We ran BEEF-vdW on rescaled rev-vdW-DF2 geometries on O incorporated interstitially just under the mixed Co–Si termination of CoSi(100) (8 O adatoms per cell (10.3 nm⁻²), the most weakly bound one moved to its preferred site between 2.15 and 4.3 Å deep while the rest remain adsorbed) (remark: the same calculation in rev-vdW-DF2 missed its lab check on pure metals; reference state: metastable, as a structure with a displaced host atom lies lower) and found that its energy relative to adsorbed O is 2.87 eV.